Simulation summary

Ti3Ni2PdGe3 in Amm2, orthorhombic
functional: HSEsol
N(E) within ~0.4 eV of EF: 0.362 states/eV per atom
alloy formation enthalpy from the P-62m parent compounds TiPdGe and TiNiGe: 2.973 meV/atom

CuAl2Se3Cl in Cm
functional: TPSS
remark: doubtful
hole conductivity effective mass (directional harmonic mean): 0.949 m₀